First-principles data

AgCu (space group P4/mmm)
functional: r2SCAN meta-GGA
enthalpy of formation: 0.13 eV atom⁻¹

intermetallic MoRh2Al (space group P4/mmm)
functional: DFT (PBEsol)
enthalpy of formation: -0.63 eV atom⁻¹

intermetallic NbTi (space group Cmmm)
functional: RPA@r2SCAN
enthalpy of formation: 0.06 eV atom⁻¹

Rh3Cd2Sb (rhodium cadmium antimonide) (space group P-3m1)
functional: HSE06 hybrid DFT
enthalpy of formation: -0.45 eV atom⁻¹

ilmenite cadmium metastannate (space group R-3)
functional: r2SCAN meta-GGA
enthalpy of formation: -1.64 eV atom⁻¹

HfTiGe4 (hafnium titanium germanide) (space group Amm2)
functional: HSE06 hybrid DFT
enthalpy of formation: -0.46 eV atom⁻¹

As1 Rb1 Se3 (space group Immm)
functional: HSE06 hybrid DFT
enthalpy of formation: -0.49 eV atom⁻¹

intermetallic Mg3Ir2RuIn3 (space group P-62m)
functional: MS-PBEl
enthalpy of formation: -0.08 eV atom⁻¹

ScCo3B (scandium cobalt boride) (space group Pm-3m)
functional: r2SCAN meta-GGA
enthalpy of formation: -0.29 eV atom⁻¹

Nb2VAlN2 (niobium vanadium aluminum nitride) (space group Imm2)
functional: PET-OMat-S (machine-learned potential)
enthalpy of formation: -0.64 eV atom⁻¹

S1 Se1 Ta6 (space group Pm-3)
functional: DFT-LDA
enthalpy of formation: -0.07 eV atom⁻¹

O1 S1 Y1 (space group Cmce)
functional: r2SCAN meta-GGA
enthalpy of formation: -2.92 eV atom⁻¹

HfCrN (hafnium chromium nitride) (space group P4/nmm)
functional: HSE06 hybrid DFT
enthalpy of formation: -0.81 eV atom⁻¹

VFeO3 (vanadium iron oxide) (space group R3)
functional: rVV10
remark: doubtful: it includes the strain energy of another functional's geometry
enthalpy of formation: -1.97 eV atom⁻¹

ZrTa2GaC2 (zirconium tantalum gallium carbide) (space group P63mc)
functional: HSE06 hybrid DFT
remark: doubtful: it includes the strain energy of another functional's geometry
enthalpy of formation: -0.79 eV atom⁻¹

In3GaN2SbAs (space group Cm)
functional: SevenNet-0 (machine-learned potential)
remark: doubtful: it relaxed to a cell whose proportions differ from the given one's by over 8%
enthalpy of formation: 0.07 eV atom⁻¹

intermetallic KLiMg2Bi2 (space group P4mm)
functional: AM05
enthalpy of formation: -0.38 eV atom⁻¹

C2 Hg2 N1 P3 (space group P21)
functional: DFT-LDA
remark: doubtful: it includes the strain energy of another functional's geometry
enthalpy of formation: 0.55 eV atom⁻¹

HfGaAl (space group P-6m2)
functional: r2SCAN meta-GGA
enthalpy of formation: -0.38 eV atom⁻¹

Be1 Hg1 Mg2 S2 Te4 Zn2 (space group P1)
functional: HSE06 hybrid DFT
remark: doubtful: it includes the strain energy of another functional's geometry
enthalpy of formation: -0.77 eV atom⁻¹

VIr3 (space group P63/mmc)
functional: HSE06 hybrid DFT
enthalpy of formation: -0.61 eV atom⁻¹

YTiIr2 (space group P4/mmm)
functional: r2SCAN+D3(BJ)
enthalpy of formation: -0.91 eV atom⁻¹

HfZrRu2Sb2 (hafnium zirconium ruthenium antimonide) (space group P-4m2)
functional: rVV10
enthalpy of formation: -0.44 eV atom⁻¹

In4NAs3 (space group Pmm2)
functional: HSE06 hybrid DFT
enthalpy of formation: -0.13 eV atom⁻¹

Y3InCu4O8 (yttrium indium copper oxide) (space group R-3m)
functional: r2SCAN meta-GGA
enthalpy of formation: -2.30 eV atom⁻¹

Ge1 In2 O7 Si1 (space group Imma)
functional: r2SCAN meta-GGA
enthalpy of formation: -2.12 eV atom⁻¹

C5 Nb4 Si1 W2 (space group P3m1)
functional: OFR2
remark: doubtful: it includes the strain energy of another functional's geometry
enthalpy of formation: -0.26 eV atom⁻¹

Mg2CdHg4S7 (space group R3m)
functional: r2SCAN+SOC
remark: doubtful: it includes the strain energy of another functional's geometry
enthalpy of formation: -0.73 eV atom⁻¹

intermetallic MoZrCrRu (space group P4mm)
functional: OFR2
enthalpy of formation: -0.06 eV atom⁻¹

V4SiTe8 (space group F-43m)
functional: PET-OMat-S (machine-learned potential)
enthalpy of formation: -0.29 eV atom⁻¹

Pb1 Se2 Te2 Zn3 (space group Cmm2)
functional: OFR2
enthalpy of formation: -0.47 eV atom⁻¹

VW2CN2 (space group Amm2)
functional: HSE06 hybrid DFT
remark: doubtful: it includes the strain energy of another functional's geometry
enthalpy of formation: -0.42 eV atom⁻¹